First-principles data

Pd5Ni (space group P4/mmm), (110) surface, 3.8 Å film / BEEF-vdW / highest spin moment of any atom 0.962 Bohr magnetons
monoclinic K2H2FeOF5 (space group C2/c) / PBEsol / highest spin moment of any atom 4.013 Bohr magnetons